Calculated properties

When TiWPtAl3 (space group Amm2) is calculated with DFT (r2SCAN), the near-Fermi-level density of states (DOS, window half-width ≈ 0.2 eV) is 0.332 states/eV per atom.